| crystal | case | method | d(Ti_ads–Co_surf), shortest [Å] | d(Cl_ads–Co_surf), shortest [Å] | max. Δd/d0 of the molecule's Ti-Cl bonds on adsorption [%] | Q_Bader(adsorbate) [e] |
|---|---|---|---|---|---|---|
| clean (0001) surface of cobalt | TiCl4 adsorbed, lateral cell area: 0.84 nm² | r2SCAN+rVV10 | 2.13 | 2.42 | 16 | -0.82 |